InAl5P6 (indium aluminum phosphide) (space group C222), neutral copper interstitial, 24-site supercell, all Δμ = 0 relative to the elemental phases; AM05 (remark: doubtful: it includes the strain energy of another functional's geometry); formation energy 1.5 eV
MgCdZn4O6 (space group P3), neutral Mg-on-Zn antisite (site 1 of 2), 36-atom cell, from the pure elements; DFT (r2SCAN); formation energy -2.5 eV
Pd2CuIn4 intermetallic (space group R-3m), neutral missing indium atom (6-fold site), 28-site supercell, all Δμ = 0 relative to the elemental phases; DFT (PBEsol); formation energy 2.2 eV
KNa2Au3P2 (potassium sodium gold phosphide) (space group R-3m), neutral missing sodium atom, 32-site supercell, all Δμ = 0 relative to the elemental phases; hybrid DFT (HSE06) (remark: doubtful: it includes the strain energy of another functional's geometry); formation energy 1.8 eV
ZrGaSe (space group P4/nmm), neutral Ga interstitial, 24-atom cell, from the pure elements; hybrid DFT (HSE06) (remark: doubtful: it includes the strain energy of another functional's geometry); formation energy 0.7 eV
Zr2RuGa8 intermetallic (space group P4/mmm), neutral missing ruthenium atom, 44-site supercell, all Δμ = 0 relative to the elemental phases; hybrid DFT (HSE06) (remark: doubtful: it includes the strain energy of another functional's geometry); formation energy 1.7 eV
Ca2Cu4AlGe3 (calcium copper aluminum germanide) (space group P-4m2), neutral aluminum antisite on the copper site (site 3 of 3), 30-site supercell, all Δμ = 0 relative to the elemental phases; hybrid DFT (HSE06) (remark: doubtful: it includes the strain energy of another functional's geometry); formation energy 0.1 eV
ScHfN2 (scandium hafnium nitride) (space group P6_3/mmc), neutral boron interstitial, 32-site supercell, all Δμ = 0 relative to the elemental phases; DFT (r2SCAN); formation energy 3.8 eV
Au2Sn3 (space group P63/mmc), neutral Sn vacancy (4-fold site), 40-atom cell, Sn-rich; DFT (r2SCAN) (remark: doubtful); formation energy 0.3 eV
ScPtPdZn intermetallic (space group I-4m2), neutral missing platinum atom, 32-site supercell, all Δμ = 0 relative to the elemental phases; DFT (r2SCAN); formation energy 2.5 eV
WMo8Pt3 (space group P2/m), neutral Pt vacancy (next to 12 Mo), 24-atom cell, from the pure elements; MACE-MPA-0 (machine-learned potential); formation energy 4.2 eV
RuRh2Al3 intermetallic (space group P4/mmm), neutral boron interstitial, 24-site supercell, all Δμ = 0 relative to the elemental phases; PET-OMAD-S (machine-learned potential); formation energy 1.9 eV
Cd6SeTe5 (space group P1), neutral oxygen interstitial, 24-site supercell, all Δμ = 0 relative to the elemental phases; mBEEF (remark: doubtful: it includes the strain energy of another functional's geometry); formation energy -0.4 eV
CdSSeZn (space group R3m), neutral missing selenium atom (site 3 of 4), 48-site supercell, all Δμ = 0 relative to the elemental phases; DFT-LDA (remark: doubtful: it includes the strain energy of another functional's geometry); formation energy 2.5 eV
YRh4NiGa2 (space group P4/mmm), neutral Rh vacancy, 32-atom cell, from the pure elements; PET-OMat-S (machine-learned potential); formation energy 1.1 eV
TaNbW2 intermetallic (space group Fm-3m), neutral missing tantalum atom, 32-site supercell, all Δμ = 0 relative to the elemental phases; BEEF-vdW (remark: doubtful: it includes the strain energy of another functional's geometry); formation energy 4.8 eV
Pt3NiCuAl7 intermetallic (space group Amm2), neutral missing aluminum atom (site 2 of 5), 24-site supercell, all Δμ = 0 relative to the elemental phases; r2SCAN+SOC (remark: doubtful: it includes the strain energy of another functional's geometry); formation energy 2.6 eV
V15Co intermetallic (space group Cmmm), neutral missing vanadium atom (site 4 of 7), Co-rich environment, 32 atoms per supercell; DFT-LDA (remark: doubtful: it includes the strain energy of another functional's geometry); formation energy 3.3 eV
Ba3Ti2PbO9 (barium titanium lead oxide) (space group P-3m1), neutral missing oxygen atom (next to 1 Pb and 1 Ti), 30-site supercell, all Δμ = 0 relative to the elemental phases; r2SCAN+rVV10; formation energy 2.1 eV
TaVMn (space group Imma), neutral V-on-Ta antisite, 36-atom cell, from the pure elements; DFT (PBEsol); formation energy 0.6 eV
Sc3GaAl4N8 (scandium gallium aluminum nitride) (space group Cm), neutral missing nitrogen atom (site 2 of 8), 32-site supercell, all Δμ = 0 relative to the elemental phases; MS1 (remark: doubtful: it includes the strain energy of another functional's geometry); formation energy 4.1 eV
AuLa2LiO2Se2 (space group P-4m2), neutral selenium antisite on the gold site, 32-site supercell, all Δμ = 0 relative to the elemental phases; PET-OMat-S+D3(BJ) (machine-learned potential); formation energy 1.3 eV
As6BGaIn4 (space group P1), neutral missing indium atom (site 3 of 4), 36-site supercell, all Δμ = 0 relative to the elemental phases; hybrid DFT (HSE06) (remark: doubtful: it includes the strain energy of another functional's geometry); formation energy 3.4 eV
V2TaNb2C5 (vanadium tantalum niobium carbide) (space group C2/m), neutral hydrogen interstitial, 30-site supercell, all Δμ = 0 relative to the elemental phases; optB88-vdW (remark: doubtful: it includes the strain energy of another functional's geometry); formation energy 1.7 eV
Ba2Ag intermetallic (space group P31m), neutral missing barium atom (11-fold site), Ba-rich environment, 27 atoms per supercell; DFT-LDA (remark: doubtful: it includes the strain energy of another functional's geometry); formation energy 1.5 eV
As3Ga2In4P3 (space group P-4m2), neutral arsenic antisite on the indium site (site 1 of 2), 24-site supercell, all Δμ = 0 relative to the elemental phases; PET-OMat-S+D3(BJ) (machine-learned potential); formation energy 1.6 eV
HfTa2VC3 (hafnium tantalum vanadium carbide) (space group R3m), neutral missing tantalum atom (site 1 of 2), 28-site supercell, all Δμ = 0 relative to the elemental phases; DFT-LDA (remark: doubtful: it includes the strain energy of another functional's geometry); formation energy 5.0 eV
Pb2CdSnS4 (lead cadmium tin sulfide) (space group Pmm2), neutral missing sulfur atom (site 2 of 4), 32-site supercell, all Δμ = 0 relative to the elemental phases; PET-OMAD-S (machine-learned potential); formation energy 2.2 eV
SrZn2AlSi (strontium zinc aluminum silicide) (space group I4mm), neutral missing aluminum atom, 25-site supercell, all Δμ = 0 relative to the elemental phases; DFT (r2SCAN) (remark: doubtful); formation energy 1.4 eV
Ta4FeCo intermetallic (space group I422), neutral tantalum antisite on the iron site, 24-site supercell, all Δμ = 0 relative to the elemental phases; hybrid DFT (HSE06) (remark: doubtful: it includes the strain energy of another functional's geometry); formation energy 0.9 eV
Y2ScZn intermetallic (space group P4mm), neutral carbon interstitial, 32-site supercell, all Δμ = 0 relative to the elemental phases; N12 (remark: doubtful: it includes the strain energy of another functional's geometry); formation energy -0.6 eV
YPtAu2 (space group I-4m2), neutral Au vacancy (site 2 of 2), 36-atom cell, from the pure elements; hybrid DFT (HSE06) (remark: doubtful: it includes the strain energy of another functional's geometry); formation energy 1.2 eV